Computed values

## Ni5AlP (space group P4/mmm), slab: large
RPBE results
remark: +0.83 eV on another face
adsorption energy of C less that of O by RPBE: 2.17 eV

## Ba3Ge4Se (space group I4/mcm), neutral Se vacancy, Se-rich
r2SCAN+rVV10 results
defect formation energy: 4.5 eV

## CaTh(PO4)2 (space group Pmmn)
r2SCAN results
energy of formation: -3.2 eV/atom

## BrI3Ta (space group C2/m), point defect H_i
the study of a defect (r2SCAN+rVV10, against HSE06's band edges) results
defect's formation energy in mid-gap, under the growth that favours it: 0.95 eV

## BiInO2F2 (space group Pbcm)
r2SCAN+rVV10 results
volume: 14 Å³/atom

## Na2S4Se (space group P21/c)
HSE06+D3 results
net moment: 0.0 μB/atom

## CoKO2 (space group P63/mmc)
r2SCAN results
energy of formation: -1.4 eV/atom

## Cl2K2O14Sr4Ti5 (space group Fmm2)
r2SCAN+rVV10 results
net moment: 0.0 μB/atom